Computed values

r²SCAN, Reuss's bound at 300 K run on C-type Lu2Si2O7 finished: Reuss bulk modulus at 300 K by r2SCAN = 155 GPa
r²SCAN, Reuss's bound at 300 K run on YSeF (P4_2/mmc) finished: Reuss bulk modulus at 300 K by r2SCAN = 70 GPa
r²SCAN+rVV10, Reuss's bound at 300 K run on BaS2 (C2/c) finished: Reuss bulk modulus at 300 K by r2SCAN = 38 GPa
r²SCAN+D4, Reuss's bound at 300 K run on Zr2Ir2BiSb (P3m1) finished: Reuss bulk modulus at 300 K by r2SCAN = 153 GPa